{"formula": "RuBe3", "sg": "Pmmn, orthorhombic", "xc": "r²SCAN", "formation enthalpy [eV atom⁻¹]": -0.4}
{"formula": "Hg2CdZnTe4", "sg": "I-42m, tetragonal", "xc": "r2SCAN+rVV10", "mass per unit volume [g/cc]": 6.88, "energy above the lowest-energy combination of other phases [meV per atom]": 6, "energy of cohesion [eV atom⁻¹]": 2.15}
{"formula": "SmPN2", "sg": "Pmmn, orthorhombic", "xc": "PBEsol, with HSE06's band energies", "relative contribution of acoustic modes to the resistivity of holes, to the nearest 5% [%]": 5, "momentum scattering time of holes [fs]": 14, "hole mobility μ_h along the most favorable axis, calculated with full matrix elements [cm²/Vs]": 71, "p-type Seebeck coefficient magnitude predicted by that model for 10¹⁸ carriers/cm³ [μV K⁻¹]": 490, "HSE06 valence-band density-of-states mass [m_0]": 1.48, "p-type weighted mobility μ_p(m_d*/m_0)^(3/2) [cm²/Vs]": 64}
{"formula": "Ca2Y3Te4F2", "sg": "P-3m1", "xc": "r2SCAN+rVV10", "formation enthalpy [eV atom⁻¹]": -2.3}